First-principles data

M-phase (P21/c) HfO2 (010) film with 6 layers of metal ions and vacuum on both sides, 26 Å² surface cell, 1 HCl added to each of the top and bottom faces by r2SCAN+rVV10 (remark: not checked against measurements) → change from the bulk in the spacing between cation layers 1 and 2 (counted from the surface, mean of both faces) 0.0 %, change from the bulk in the spacing between cation layers 2 and 3 (counted from the surface, mean of both faces) 0.2 %, change from the bulk in the spacing between cation layers 3 and 4 (counted from the surface, mean of both faces) -0.2 %
a free-standing (110) film of 8 cation layers cut from polar orthorhombic (Pca21) ZrO2, polar axis c, at -1.5% biaxial strain, bare by r2SCAN+rVV10 (remark: this method missed its lab check) → change from the bulk in the spacing between cation layers 1 and 2 (counted from the surface, mean of both faces) -15.9 %, change from the bulk in the spacing between cation layers 2 and 3 (counted from the surface, mean of both faces) 7.4 %, change from the bulk in the spacing between cation layers 3 and 4 (counted from the surface, mean of both faces) -4.9 %, change from the bulk in the spacing between cation layers 4 and 5 (counted from the surface, mean of both faces) 3.0 %